oxygen vacancy, low-density amorphous InGaZnO4, 5.53 g/cc, sample #3, 168 atoms by HISS + transition-state theory with r²SCAN prefactors (remark: a learned potential made the glass; not checked against measurements; corrected for the glass's own relaxation) → log10 of the defect's diffusivity in cm²/s (at 100 °C, Fermi level at the conduction band minimum, with trapping at charge 0) -26.0, log10 of the defect's diffusivity in cm²/s (at 200 °C, Fermi level at the conduction band minimum, with trapping at charge 0) -20.3, log10 of the defect's diffusivity in cm²/s (at 300 °C, Fermi level at the conduction band minimum, with trapping at charge 0) -16.5, log10 of the defect's diffusivity in cm²/s (at 400 °C, Fermi level at the conduction band minimum, with trapping at charge 0) -13.9
SiOCH, modeled as methylated amorphous SiO2 with 2.8 Si-CH3 and 1.4 OH per nm², reaction O-H* + Si(OH)(OtBu)3 → O-Si(OtBu)3* + H2O (Si(OH)(OtBu)3 = tris(tert-butoxy)(hydroxy)silane), 1.45 nm² surface unit cell by ωB97M-V//r²SCAN+rVV10 (remark: r2SCAN+rVV10 missed its lab check on barriers; one patch of a glass that a learned potential made; the slab may have a lower form) → activation barrier (from the adsorbed state) 1.65 eV, transition-state energy (relative to the separated reactants) 0.50 eV